Calculated properties

rev-vdW-DF2 predicts that solid Al2Mg(acac)4(OiPr)4 (molecular crystal, space group Ccce, 2 formula units per primitive cell) (remark: this method missed its lab check on differences between like compounds; probably too high, as the crystal has no thermal expansion or disorder) has a molar entropy of sublimation at T = 298 K and p = 1 bar of 308 J/(mol K).

rev-vdW-DF2 predicts that the sublimation Er2(OtBu)2(C5H5)4(s) → Er2(OtBu)2(C5H5)4(g) (molecular crystal, space group P21/c, Z = 2 in the primitive cell) (remark: this method missed its lab check on differences between like compounds; probably too high, as the crystal has no thermal expansion or disorder; a very soft mode may overstate the entropy and pressure) has a molar entropy of sublimation at T = 298 K and p = 1 bar of 228 J/(mol K).

rev-vdW-DF2 predicts that solid Tm(C2H12B2N)3(thf) (C2H12B2N has SMILES [BH3-][N+]([BH3-])(C)C) (molecular crystal, space group P21/c, Z = 4 in the primitive cell) (remark: this method missed its lab check on differences between like compounds; probably too high, as the crystal has no thermal expansion or disorder) has a molar entropy of sublimation at T = 298 K and p = 1 bar of 247 J/(mol K).